Computed values

Q: What does r2SCAN+rVV10 give for a gain peak (mostly the antisymmetric C-H stretch of CH2 bonded to C and Si) in the infrared difference spectrum (after less before, reacting groups only, field normal to the surface, 20 cm-1 line width) of the step Si-H* + Si(nPr)Cl3 → Si-Si(nPr)Cl2* + HCl on H-terminated Si(100)-(2×1) (one H per dimer atom) (1.2 nm² cell) (remark: not checked against measurements; this method's intensities are noisy on Si and Ge, and weak ones by twofold or more; the product may have lower forms)?
A: The IR intensity gained per cell (single-line equivalent at equal height) is 1.3 km/mol.

Task: estimate the r2SCAN+rVV10 result for a gain peak (mostly the symmetric C-H stretch of CH3 bonded to N; the lower in wavenumber of 2 such) in the infrared difference spectrum (after less before, reacting groups only, field normal to the surface, 20 cm-1 line width) of the step O-H* + SiMe2(NMe2)2 → O-SiMe(NMe2)2* + CH4 on Q³ α-cristobalite SiO2(101) surface (4.9 SiOH nm⁻²) (1.6 nm² cell) (remark: not checked against measurements; the product may have lower forms).
Answer: IR intensity gained per cell (single-line equivalent at equal height) 71 km/mol